Q: What does MS2 give for zinc-blende BP (F-43m)?
A: The lattice parameter along the a axis is 4.523 Å.
Measurements on it find a = 4.538 Å (sphalerite, 298 K, low-temperature form).

Q: What does LAK give for PbFeO(BO3) (Pnma)?
A: The spin moment at the Fe site is 3.91 Bohr magnetons.